Calculated properties

Ru [P63/mmc], solute In on the (0001) surface, unreconstructed, with the A step (close-packed, with a square microfacet), on the vicinal (01-19) surface with terraces 10.5 Å wide on average, between A and B steps in turn, one In per 8.1 Å of step, with In as an adatom on the terrace, in an fcc hollow | GGA-PBEsol | height h above the ideal (unrelaxed) terrace 2.22 Å | shortest indium-ruthenium distance 2.77 Å
copper [Fm-3m], atomic H adsorbate on the (111)-oriented surface, surface: vicinal (332) (unreconstructed), step: B (close-packed, triangular microfacet), terrace width: 11.7 Å, coverage: 1 H/7.6 Å of step, site: mid-terrace fcc hollow, coordination: 3 Cu_terrace | GGA-PBEsol | height h above the ideal (unrelaxed) terrace 0.92 Å | shortest hydrogen-copper distance 1.71 Å